GaTlSeTe (space group #187), -3% biaxial strain in the (0001) plane; PBE+D3(BJ); volume 29.1 Å³/atom